{"formula": "orthorhombic BaZn2Sb2", "sg": "No. 62", "xc": "r2SCAN+rVV10", "reaction energy for Sb(s) loss [eV per Sb atom]": 0.54}